Computed values

Ca2F2S in P-3m1 (shear strain of +1.5% between the [0001] and [1-100] directions) was studied in r²SCAN, where its lowest optical phonon at the zone centre (negative if imaginary) equals 155.6 cm⁻¹, its mean electronic relative permittivity equals 3.174 and its long-wavelength refractive index (mean over directions) equals 1.782. Within PET-OMat-S (machine-learned potential), CoMo2Nb3 in P4/mmm is found to have a lowest optical phonon at the zone centre (negative if imaginary) of 77.99 cm⁻¹. double perovskite GeLa2MgO6 was studied in r2SCAN+D3(BJ), where its lowest optical phonon at the zone centre (negative if imaginary) equals 42.95 cm⁻¹, its mean electronic relative permittivity equals 4.386, its long-wavelength refractive index (mean over directions) equals 2.094 and its birefringence (extraordinary less ordinary index) equals -0.039. Within r²SCAN, NbNi2Si3 in P-4m2 is found to have a lowest optical phonon at the zone centre (negative if imaginary) of 145.8 cm⁻¹. Within r²SCAN, CaMg5Se6 in C2/m (at 2 GPa) is found to have a lowest optical phonon at the zone centre (negative if imaginary) of 101.3 cm⁻¹, a mean electronic relative permittivity of 5.704 and a long-wavelength refractive index (mean over directions) of 2.388. Within CHGNet 0.3.0 (machine-learned potential), TaAu5 in C2/m (remark: doubtful: it relaxed to a cell whose proportions differ from the given one's by over 8%) is found to have a lowest optical phonon at the zone centre (negative if imaginary) of 21.26 cm⁻¹. Within PET-OMat-S (machine-learned potential), IrSiY2 in Amm2 ([001] axis strained uniaxially by +2%) is found to have a lowest optical phonon at the zone centre (negative if imaginary) of 96.65 cm⁻¹. Within GGA-PBEsol, CoCu4Mg2Pt in I4/mmm (remark: not the ground state) is found to have a lowest optical phonon at the zone centre (negative if imaginary) of 79.50 cm⁻¹. Within r²SCAN, BaO6PtSe in P312 is found to have a lowest optical phonon at the zone centre (negative if imaginary) of 90.22 cm⁻¹, a mean electronic relative permittivity of 4.284, a long-wavelength refractive index (mean over directions) of 2.070 and a birefringence (extraordinary less ordinary index) of -0.390. Within PET-MAD-S 1.6 (machine-learned potential), ordered TiTa0.5Nb0.5C2 in P4mm is found to have a lowest optical phonon at the zone centre (negative if imaginary) of 117.7 cm⁻¹. Within PET-OMat-S (machine-learned potential), Ca2NiPd in Fm-3m (at the lattice parameters of Ca2PtPd) is found to have a lowest optical phonon at the zone centre (negative if imaginary) of 66.33 cm⁻¹. 1T-platinum ditelluride (+1% [11-20] uniaxial strain, lateral dimensions fixed) was studied in PET-OMat-S (machine-learned potential), where its lowest optical phonon at the zone centre (negative if imaginary) equals 106.6 cm⁻¹. NaAlPb2O6 in R3 (on the lattice of NaFePb2O6) was studied in MACE-MPA-0 (machine-learned potential), where its lowest optical phonon at the zone centre (negative if imaginary) equals 103.5 cm⁻¹. Within GGA-PBEsol, AgPd2Zn in Fm-3m (at 8 GPa) is found to have a lowest optical phonon at the zone centre (negative if imaginary) of 164.3 cm⁻¹. ordered AlP0.5As0.5 in P-4m2 was studied in GGA-PBEsol, where its lowest optical phonon at the zone centre (negative if imaginary) equals 113.9 cm⁻¹, its mean electronic relative permittivity equals 8.943 and its long-wavelength refractive index (mean over directions) equals 2.990. Mo2PtNi in Pmm2 was studied in PET-OMat-S (machine-learned potential), where its lowest optical phonon at the zone centre (negative if imaginary) equals 100.8 cm⁻¹. Within GGA-PBEsol, GdCuOSe in P4/nmm (+2.25% uniaxial strain along [100], other dimensions held) is found to have a lowest optical phonon at the zone centre (negative if imaginary) of 51.99 cm⁻¹. hexagonal Bi2Ge2Te5 in P-3m1 was studied in r2SCAN+rVV10, where its lowest optical phonon at the zone centre (negative if imaginary) equals -51.26 cm⁻¹. Within GGA-PBEsol, full-Heusler AlCo2Cr is found to have a lowest optical phonon at the zone centre (negative if imaginary) of 240.3 cm⁻¹. HfSiCSn in P3m1 was studied in HSE, where its lowest optical phonon at the zone centre (negative if imaginary) equals 19.14 cm⁻¹. GaAlS2Se in Cm (+0.5% biaxial strain in the (100) plane) was studied in rVV10, where its lowest optical phonon at the zone centre (negative if imaginary) equals 87.85 cm⁻¹. Within PET-MAD-S 1.6 (machine-learned potential), Ga2GeTe in I-42d is found to have a lowest optical phonon at the zone centre (negative if imaginary) of 63.89 cm⁻¹, a mean lattice thermal conductivity at 300 K of 10.07 W/(m K), a lattice thermal conductivity across the c axis at 300 K of 10.18 W/(m K), a lattice thermal conductivity along the c axis at 300 K of 9.853 W/(m K) and a mean lattice thermal conductivity at 300 K with a single isotope of each element of 10.34 W/(m K). ordered Ba0.5Ca0.5PdO3 in Amm2 was studied in SevenNet-l3i5+D3(BJ) (machine-learned potential), where its lowest optical phonon at the zone centre (negative if imaginary) equals 98.56 cm⁻¹. Within r²SCAN, ordered CuIn0.5Ga0.5Te2 in I-4 (at 8 GPa) is found to have a lowest optical phonon at the zone centre (negative if imaginary) of 39.95 cm⁻¹.